- BaYb$_2$NiO$_5$ (barium ytterbium nickel oxide) (space group Immm), (1 0 0) facet, 5.5 Å film: r²SCAN (remark: doubtful: the cell isn't fully relaxed) surface energy 1.5 J m⁻²
- Bi$_5$SbSe$_2$Te$_7$ (space group P1), neutral bismuth self-interstitial, 30-atom cell, from the pure elements: HSE06+D3(BJ) (remark: doubtful: it includes the strain energy of another functional's geometry) formation enthalpy 1.6 eV
- Sc$_2$S$_3$ (scandium sulfide) (space group Fddd), (0 0 1) facet, 10.9 Å film: GGA-PBEsol EA 4.2 eV
- CuAsO$_2$ (space group P-1), 2D form, 2 layers: LDA+U EA 3.4 eV
- FeCo4Ni7 (space group P-1): r²SCAN+rVV10 (remark: doubtful: it includes the strain energy of another functional's geometry) enthalpy of formation 0.0 eV atom⁻¹
- intermetallic Nb$_6$MoSn (space group Pm-3), neutral niobium-on-molybdenum antisite, 32-atom cell: GGA-PBEsol N(E) within ~0.4 eV of E$_F$ 0.760 states/eV per atom
- Cs2MoOCl5 (space group I4mm), (100) surface, 10.7 Å film: GGA-PBEsol surface energy 0.1 J m⁻²
- TiSnS3Se (space group Imm2), (110) surface, 15.1 Å film: r²SCAN surface energy 0.3 J m⁻²